DFT results

crystal & case & theory & remark & shortest Nb-O distance (Nb with 6 neighbors) [Å] & longest Nb-O distance (Nb with 6 neighbors) [Å] & Nb-F distance (Nb with 6 neighbors) [Å] & Nb-Cl distance (Nb with 6 neighbors) [Å] \\
\hline
NbOFCl monolayer adopting the NbOI$_2$ structure, bridging Cl and F alternating, metals dimerized across Cl & structure relaxed starting from a polar configuration & r2SCAN+rVV10 & not checked against measurements; another form is lower than the polar one & 1.82 & 2.03 & 2.10 & 2.43 \\